When tetragonal silica in P4_12_12 (α-cristobalite type, uniaxial-stress tension in the [100] direction, remaining stresses relaxed) is calculated with r2SCAN meta-GGA, the effective elastic modulus of the slowest sound wave at tensile strain ε = 36.7% is 17.2 GPa.